Task: estimate the GGA-PBEsol result for intermetallic Au5Cu4Ga2 (space group C2/m) (remark: without LO-TO splitting).
Answer: highest Γ-point phonon frequency 188 cm⁻¹